Simulation summary

| compound | symmetry | theory | remark | formation enthalpy [eV/atom] |
|---|---|---|---|---|
| GaAl2PAs2 | Imm2, #44 | PBEsol+D3(BJ) | doubtful: it includes the strain energy of another functional's geometry | -0.3 |
| Cr3Au4Cu6 | P63/mmc, #194 | DFT-PBE | - | 0.1 |
| ZrHfCN | R3m | DFT-PBEsol | - | -1.5 |
| AuGeN | P63mc, #186 | PW91 | doubtful: it includes the strain energy of another functional's geometry | 0.3 |
| AlTaO4 (aluminium tantalate) | Cmc21, #36 | DFT-PBEsol | doubtful: it includes the strain energy of another functional's geometry | -2.8 |
| BaSr2MgSn2O8 | P-3m1 | PW91 | doubtful: it includes the strain energy of another functional's geometry | -2.3 |
| ZnPbPAs | P3m1, #156 | PBE+D3(BJ) | doubtful: it includes the strain energy of another functional's geometry | 0.1 |
| MgY4ScOs2 | R-3m, #166 | DFT-PBE | - | 0.0 |
| In4S3Se3 | P2/m | PET-OMat-S (machine-learned potential) | doubtful: it includes the strain energy of another functional's geometry | -0.5 |
| Ba3Au2O6 | I4/mmm, #139 | MACE-MPA-0 (machine-learned potential) | - | -1.6 |
| HgZnSSe | Pmm2, #25 | DFT-PBE | - | -0.4 |
| ordered Mg0.5Zn0.5O | P3m1, #156 | DFT (LDA) | - | -2.2 |